* Zn at the Σ17 (410)[001] symmetric tilt grain boundary in fcc Cu, one solute atom per 0.79 nm²: r²SCAN (remark: not checked against measurements) surface binding energy of the solute relative to a substitutional site in bulk Cu, negative for binding, for the site inherited from the cleaved boundary -0.27 eV
* indium at the coincidence-lattice interface of copper (111) with the tantalum-terminated (0001) face of WC-type TaN, 0.66 nm² of interface per solute atom, surface cell ratio 4:3, relative rotation 30°, residual TaN strain -0.6% / -0.6%: r²SCAN (remark: not checked against measurements; an idealized interface, with no sites tried inside the TaN; the host has moments that may be an artifact; the conductor would break within itself first) surface segregation energy, substitutional solute in bulk Cu to the Cu fracture surface, negative if bound -1.24 eV